BaRhPt$_{2}$Ga$_{4}$ (space group R-3m), neutral V$_\text{Ga}$ center (13-fold site), 32-atom cell, from the pure elements by HSE (remark: doubtful: it includes the strain energy of another functional's geometry) -> E$_{form}$ 1.55 eV